First-principles data

We ran DFT-r2SCAN on an O-site vacancy in bixbyite indium(III) oxide in Ia-3 (charge-state-specific ground-state geometry) (remark: the supercell may bias an open shell's anisotropy; not checked against measurements) and found that its min eig(P_ij), elastic dipole tensor, q = +1, E_F − E_VBM = 0 (positive for expansion) is 3.2 eV, its middle eigenvalue of the elastic dipole tensor, charge state +1, E_F at the valence band maximum (positive for lattice expansion) is 4.8 eV and its largest eigenvalue of the defect force-dipole tensor at charge +1, with the Fermi level at the valence band edge (positive when the defect expands the lattice) is 6.3 eV.